Computed values

a V_O–N pair near the monoclinic HfO₂(001)/amorphous SiO₂ heterointerface (0.8 Å into the monoclinic HfO2 from interface 2) was studied in HISS (remark: one site in one model; includes a wider rearrangement of the stack; the same calculation in HSE06 missed its lab check), where its transition level above valence band of monoclinic HfO2 (+3/+2) equals 2.37 eV and its transition level above valence band of monoclinic HfO2 (+2/+1) equals 3.06 eV.